r²SCAN+rVV10 run on C16H15N5O in P-1 finished: Vzz at the O nucleus = -13.6 ×10²¹ V/m², O quadrupolar asymmetry parameter ηQ = 0.33, absolute value of the nuclear quadrupole coupling constant of oxygen = 8.44 MHz, highest-frequency O NQR line = 2.48 MHz
r²SCAN+U run on CoMoO3(SeO3)·H2O in P-1 finished: Vzz at the Mo nucleus = 8.63 ×10²¹ V/m², Mo quadrupolar asymmetry parameter ηQ = 0.62, absolute value of the nuclear quadrupole coupling constant of molybdenum = 4.59 MHz, highest-frequency Mo NQR line = 1.29 MHz, Vzz at the Se nucleus = -37.5 ×10²¹ V/m², Se quadrupolar asymmetry parameter ηQ = 0.48
r2SCAN run on WNi6Ag in P4/mmm finished: Vzz at the W nucleus = 0.96 ×10²¹ V/m², W quadrupolar asymmetry parameter ηQ = 0.00, Vzz at the Ag nucleus = 1.19 ×10²¹ V/m², Ag quadrupolar asymmetry parameter ηQ = 0.00
r2SCAN run on SnRuMg in P4/nmm finished: Vzz at the Mg nucleus = -0.48 ×10²¹ V/m², Mg quadrupolar asymmetry parameter ηQ = 0.00, absolute value of the nuclear quadrupole coupling constant of magnesium = 2.29 MHz, highest-frequency Mg NQR line = 0.687 MHz, Vzz at the Ru nucleus = 4.56 ×10²¹ V/m², Ru quadrupolar asymmetry parameter ηQ = 0.00